DFT results

Q: What does RPBE//rev-vdW-DF2 give for CH2CCH2* on Al-terminated θ-CuAl2(001) (remark: the same calculation in rev-vdW-DF2 missed its lab check on binding energies)?
A: The harmonic Gibbs free energy of adsorption at 10 Pa and 200 °C is -0.09 eV, the harmonic Gibbs free energy of adsorption at 10 Pa and 300 °C is 0.19 eV and the harmonic Gibbs free energy of adsorption at 10 Pa and 400 °C is 0.46 eV.

Q: What does rev-vdW-DF2 give for adsorbed cyclopentadiene (C5H6) on Ru(0001) (remark: this method missed its lab check on binding energies)?
A: The harmonic Gibbs free energy of adsorption at 10 Pa and 200 °C is -1.05 eV, the harmonic Gibbs free energy of adsorption at 10 Pa and 300 °C is -0.78 eV and the harmonic Gibbs free energy of adsorption at 10 Pa and 400 °C is -0.51 eV.

Q: What does optB88-vdW//rev-vdW-DF2 give for SiI3CH2CHCH2 on the Co/Si-terminated (100) surface of CoSi (remark: the same calculation in rev-vdW-DF2 missed its lab check on binding energies)?
A: The harmonic Gibbs free energy of adsorption at 10 Pa and 200 °C is -0.77 eV, the harmonic Gibbs free energy of adsorption at 10 Pa and 300 °C is -0.45 eV and the harmonic Gibbs free energy of adsorption at 10 Pa and 400 °C is -0.13 eV.

Q: What does optB88-vdW//rev-vdW-DF2 give for SiClI3 adsorbate on PtSi(011) with Si termination, indexed with axes b < a < c (remark: the same calculation in rev-vdW-DF2 missed its lab check on binding energies; a pose with a barely broken bond is lower; some starts fell apart, so it may be short-lived)?
A: The harmonic Gibbs free energy of adsorption at 10 Pa and 200 °C is 0.51 eV, the harmonic Gibbs free energy of adsorption at 10 Pa and 300 °C is 0.78 eV and the harmonic Gibbs free energy of adsorption at 10 Pa and 400 °C is 1.04 eV.

Task: estimate the r2SCAN+rVV10//rev-vdW-DF2 result for CH3CHCH2 adsorbed on Al/Rh-terminated RhAl(110) (remark: the same calculation in rev-vdW-DF2 missed its lab check on binding energies).
Answer: harmonic Gibbs free energy of adsorption at 10 Pa and 200 °C 0.10 eV, harmonic Gibbs free energy of adsorption at 10 Pa and 300 °C 0.35 eV and harmonic Gibbs free energy of adsorption at 10 Pa and 400 °C 0.61 eV

Q: What does optB88-vdW//rev-vdW-DF2 give for RuI3 adsorbed on Al-terminated RuAl(100) (remark: the same calculation in rev-vdW-DF2 missed its lab check on binding energies; some starts fell apart, so it may be short-lived)?
A: The harmonic Gibbs free energy of adsorption at 10 Pa and 200 °C is -4.28 eV, the harmonic Gibbs free energy of adsorption at 10 Pa and 300 °C is -3.98 eV and the harmonic Gibbs free energy of adsorption at 10 Pa and 400 °C is -3.69 eV.

Task: estimate the rev-vdW-DF2 result for CH2CF2/Ir(111) (remark: this method missed its lab check on binding energies).
Answer: harmonic Gibbs free energy of adsorption at 10 Pa and 200 °C -0.14 eV, harmonic Gibbs free energy of adsorption at 10 Pa and 300 °C 0.13 eV and harmonic Gibbs free energy of adsorption at 10 Pa and 400 °C 0.39 eV

Q: What does optB88-vdW//rev-vdW-DF2 give for SiF2 on the Ni/Si-terminated (111) surface of NiSi (remark: the same calculation in rev-vdW-DF2 missed its lab check on binding energies; some starts fell apart, so it may be short-lived)?
A: The harmonic Gibbs free energy of adsorption at 10 Pa and 200 °C is -0.78 eV, the harmonic Gibbs free energy of adsorption at 10 Pa and 300 °C is -0.52 eV and the harmonic Gibbs free energy of adsorption at 10 Pa and 400 °C is -0.27 eV.

Q: What does rev-vdW-DF2 give for SiH2F2 adsorbed on the Si-terminated NiSi2(111) surface (remark: this method missed its lab check on binding energies)?
A: The harmonic Gibbs free energy of adsorption at 10 Pa and 200 °C is 0.87 eV, the harmonic Gibbs free energy of adsorption at 10 Pa and 300 °C is 1.08 eV and the harmonic Gibbs free energy of adsorption at 10 Pa and 400 °C is 1.29 eV.

Q: What does RPBE//rev-vdW-DF2 give for BBr3 adsorbed on Mo(111) (remark: the same calculation in rev-vdW-DF2 missed its lab check on binding energies; some starts fell apart, so it may be short-lived)?
A: The harmonic Gibbs free energy of adsorption at 10 Pa and 200 °C is -0.69 eV, the harmonic Gibbs free energy of adsorption at 10 Pa and 300 °C is -0.44 eV and the harmonic Gibbs free energy of adsorption at 10 Pa and 400 °C is -0.19 eV.

Task: estimate the rev-vdW-DF2 result for atomic Cl adsorbed on Si-terminated C54-TiSi2(111) (remark: this method missed its lab check on binding energies).
Answer: harmonic Gibbs free energy of adsorption at 10 Pa and 200 °C -2.32 eV, harmonic Gibbs free energy of adsorption at 10 Pa and 300 °C -2.12 eV and harmonic Gibbs free energy of adsorption at 10 Pa and 400 °C -1.91 eV

Task: estimate the optB88-vdW//rev-vdW-DF2 result for Ti(N(CH3)2)3Cp adsorbed on Al-terminated Al3Ti(110) (remark: the same calculation in rev-vdW-DF2 missed its lab check on binding energies).
Answer: harmonic Gibbs free energy of adsorption at 10 Pa and 200 °C 0.42 eV, harmonic Gibbs free energy of adsorption at 10 Pa and 300 °C 0.74 eV and harmonic Gibbs free energy of adsorption at 10 Pa and 400 °C 1.07 eV

Q: What does rev-vdW-DF2 give for CH3N(CH3)CHCHN(CH3)CH3/Co(0001) (remark: this method missed its lab check on binding energies)?
A: The harmonic Gibbs free energy of adsorption at 10 Pa and 200 °C is -0.44 eV, the harmonic Gibbs free energy of adsorption at 10 Pa and 300 °C is -0.13 eV and the harmonic Gibbs free energy of adsorption at 10 Pa and 400 °C is 0.18 eV.

Q: What does r2SCAN+rVV10//rev-vdW-DF2 give for AlH(CH3)F on the Al/Ir-terminated (110) surface of IrAl (remark: the same calculation in rev-vdW-DF2 missed its lab check on binding energies; a bond is so stretched that an adsorbate may be little more than its pieces)?
A: The harmonic Gibbs free energy of adsorption at 10 Pa and 200 °C is -2.26 eV, the harmonic Gibbs free energy of adsorption at 10 Pa and 300 °C is -1.99 eV and the harmonic Gibbs free energy of adsorption at 10 Pa and 400 °C is -1.72 eV.

Task: estimate the optB88-vdW//rev-vdW-DF2 result for PH3 on the Al/Co-terminated (110) surface of CoAl (remark: the same calculation in rev-vdW-DF2 missed its lab check on binding energies).
Answer: harmonic Gibbs free energy of adsorption at 10 Pa and 200 °C -0.44 eV, harmonic Gibbs free energy of adsorption at 10 Pa and 300 °C -0.22 eV and harmonic Gibbs free energy of adsorption at 10 Pa and 400 °C 0.01 eV

Task: estimate the r2SCAN+rVV10//rev-vdW-DF2 result for SiH3F* on the Si-terminated RhSi(011) surface (MnP structure type, axes b < a < c) (remark: the same calculation in rev-vdW-DF2 missed its lab check on binding energies; some starts fell apart, so it may be short-lived).
Answer: harmonic Gibbs free energy of adsorption at 10 Pa and 200 °C 0.31 eV, harmonic Gibbs free energy of adsorption at 10 Pa and 300 °C 0.56 eV and harmonic Gibbs free energy of adsorption at 10 Pa and 400 °C 0.81 eV

Task: estimate the optB88-vdW//rev-vdW-DF2 result for SiH3CH3 adsorbed on Sc/Si-terminated ScSi(010) (axes c < a < b) (remark: the same calculation in rev-vdW-DF2 missed its lab check on binding energies).
Answer: harmonic Gibbs free energy of adsorption at 10 Pa and 200 °C 0.00 eV, harmonic Gibbs free energy of adsorption at 10 Pa and 300 °C 0.23 eV and harmonic Gibbs free energy of adsorption at 10 Pa and 400 °C 0.46 eV

Task: estimate the r2SCAN+rVV10//rev-vdW-DF2 result for AlH(CH3)Br adsorbed on the Al-terminated Al3Ta(110) surface (remark: the same calculation in rev-vdW-DF2 missed its lab check on binding energies).
Answer: harmonic Gibbs free energy of adsorption at 10 Pa and 200 °C -0.89 eV, harmonic Gibbs free energy of adsorption at 10 Pa and 300 °C -0.62 eV and harmonic Gibbs free energy of adsorption at 10 Pa and 400 °C -0.35 eV

Q: What does RPBE//rev-vdW-DF2 give for N2H4/Pt(111) (remark: the same calculation in rev-vdW-DF2 missed its lab check on binding energies)?
A: The harmonic Gibbs free energy of adsorption at 10 Pa and 200 °C is 0.47 eV, the harmonic Gibbs free energy of adsorption at 10 Pa and 300 °C is 0.71 eV and the harmonic Gibbs free energy of adsorption at 10 Pa and 400 °C is 0.94 eV.

Task: estimate the optB88-vdW//rev-vdW-DF2 result for TiF4 adsorbed on Al-terminated γ-TiAl(110) (remark: the same calculation in rev-vdW-DF2 missed its lab check on binding energies).
Answer: harmonic Gibbs free energy of adsorption at 10 Pa and 200 °C -1.29 eV, harmonic Gibbs free energy of adsorption at 10 Pa and 300 °C -1.02 eV and harmonic Gibbs free energy of adsorption at 10 Pa and 400 °C -0.75 eV

Task: estimate the optB88-vdW//rev-vdW-DF2 result for RhI3 adsorbed on Rh(111) (remark: the same calculation in rev-vdW-DF2 missed its lab check on binding energies).
Answer: harmonic Gibbs free energy of adsorption at 10 Pa and 200 °C -4.90 eV, harmonic Gibbs free energy of adsorption at 10 Pa and 300 °C -4.61 eV and harmonic Gibbs free energy of adsorption at 10 Pa and 400 °C -4.32 eV

Task: estimate the rev-vdW-DF2 result for CH3NCH2 adsorbed on Si-terminated ZrSi2(021) (axes c < a < b) (remark: this method missed its lab check on binding energies).
Answer: harmonic Gibbs free energy of adsorption at 10 Pa and 200 °C -0.39 eV, harmonic Gibbs free energy of adsorption at 10 Pa and 300 °C -0.10 eV and harmonic Gibbs free energy of adsorption at 10 Pa and 400 °C 0.18 eV

Task: estimate the rev-vdW-DF2 result for adsorbed SiH3OH on Si-terminated tetragonal WSi2(112) (remark: this method missed its lab check on binding energies).
Answer: harmonic Gibbs free energy of adsorption at 10 Pa and 200 °C 0.62 eV, harmonic Gibbs free energy of adsorption at 10 Pa and 300 °C 0.86 eV and harmonic Gibbs free energy of adsorption at 10 Pa and 400 °C 1.09 eV

Task: estimate the r2SCAN+rVV10//rev-vdW-DF2 result for TiCl3 on the N/Ti-terminated (100) surface of TiN (remark: the same calculation in rev-vdW-DF2 missed its lab check on binding energies).
Answer: harmonic Gibbs free energy of adsorption at 10 Pa and 200 °C -2.16 eV, harmonic Gibbs free energy of adsorption at 10 Pa and 300 °C -1.88 eV and harmonic Gibbs free energy of adsorption at 10 Pa and 400 °C -1.60 eV

Task: estimate the rev-vdW-DF2 result for MoCl3* on the Mo/N-terminated β-Mo2N(001) surface (remark: this method missed its lab check on binding energies; some starts fell apart, so it may be short-lived).
Answer: harmonic Gibbs free energy of adsorption at 10 Pa and 200 °C -3.83 eV, harmonic Gibbs free energy of adsorption at 10 Pa and 300 °C -3.53 eV and harmonic Gibbs free energy of adsorption at 10 Pa and 400 °C -3.24 eV

Q: What does rev-vdW-DF2 give for CH2NH/W(110) (remark: this method missed its lab check on binding energies)?
A: The harmonic Gibbs free energy of adsorption at 10 Pa and 200 °C is -1.52 eV, the harmonic Gibbs free energy of adsorption at 10 Pa and 300 °C is -1.25 eV and the harmonic Gibbs free energy of adsorption at 10 Pa and 400 °C is -0.98 eV.

Q: What does optB88-vdW//rev-vdW-DF2 give for adsorbed Al(Me-amd)(C2H5)2 on Al3Sc(111) with Al/Sc termination (Me-amd: N,N'-dimethylacetamidinate) (remark: the same calculation in rev-vdW-DF2 missed its lab check on binding energies)?
A: The harmonic Gibbs free energy of adsorption at 10 Pa and 200 °C is 0.16 eV, the harmonic Gibbs free energy of adsorption at 10 Pa and 300 °C is 0.50 eV and the harmonic Gibbs free energy of adsorption at 10 Pa and 400 °C is 0.85 eV.

Task: estimate the optB88-vdW//rev-vdW-DF2 result for Nb(CH3O)5 adsorbed on the Si-terminated NbSi2(10-12) surface (remark: the same calculation in rev-vdW-DF2 missed its lab check on binding energies).
Answer: harmonic Gibbs free energy of adsorption at 10 Pa and 200 °C -0.63 eV, harmonic Gibbs free energy of adsorption at 10 Pa and 300 °C -0.25 eV and harmonic Gibbs free energy of adsorption at 10 Pa and 400 °C 0.12 eV

Task: estimate the RPBE//rev-vdW-DF2 result for atomic chlorine adsorbed on HfN(100) exposing both Hf and N atoms (remark: the same calculation in rev-vdW-DF2 missed its lab check on binding energies; the program warned about an electronic state).
Answer: harmonic Gibbs free energy of adsorption at 10 Pa and 200 °C -3.50 eV, harmonic Gibbs free energy of adsorption at 10 Pa and 300 °C -3.30 eV and harmonic Gibbs free energy of adsorption at 10 Pa and 400 °C -3.11 eV

Task: estimate the optB88-vdW//rev-vdW-DF2 result for CH4(ads) on hex. MoSi2(10-11) (Si-term.) (remark: the same calculation in rev-vdW-DF2 missed its lab check on binding energies).
Answer: harmonic Gibbs free energy of adsorption at 10 Pa and 200 °C 0.61 eV, harmonic Gibbs free energy of adsorption at 10 Pa and 300 °C 0.76 eV and harmonic Gibbs free energy of adsorption at 10 Pa and 400 °C 0.91 eV

Task: estimate the r2SCAN+rVV10//rev-vdW-DF2 result for CH3N(CH3)CH2C(CH3)O/δ-Ni2Si(100) (Ni-terminated, axes b < a < c) (remark: the same calculation in rev-vdW-DF2 missed its lab check on binding energies).
Answer: harmonic Gibbs free energy of adsorption at 10 Pa and 200 °C -0.76 eV, harmonic Gibbs free energy of adsorption at 10 Pa and 300 °C -0.44 eV and harmonic Gibbs free energy of adsorption at 10 Pa and 400 °C -0.13 eV

Q: What does optB88-vdW//rev-vdW-DF2 give for CH3CH(CH3)CH(CH3)CH3 adsorbed on Ru/Si-terminated CsCl-type RuSi(110) (remark: the same calculation in rev-vdW-DF2 missed its lab check on binding energies)?
A: The harmonic Gibbs free energy of adsorption at 10 Pa and 200 °C is 0.50 eV, the harmonic Gibbs free energy of adsorption at 10 Pa and 300 °C is 0.75 eV and the harmonic Gibbs free energy of adsorption at 10 Pa and 400 °C is 1.00 eV.